First-principles data

GaMnPtTi [F4̄3m] / DFT-r2SCAN / mean net atomic charge of Ti from Bader analysis 1.36 e / mean net atomic charge of Mn from Bader analysis 0.24 e / mean net atomic charge of Pt from Bader analysis -1.72 e / mean net atomic charge of Ga from Bader analysis 0.11 e
Cs2SnPoSe2 [C2/m] / r²SCAN+rVV10 / mean net atomic charge of Cs from Bader analysis 0.79 e / mean net atomic charge of Sn from Bader analysis 1.03 e / mean net atomic charge of Po from Bader analysis -0.69 e / mean net atomic charge of Se from Bader analysis -0.96 e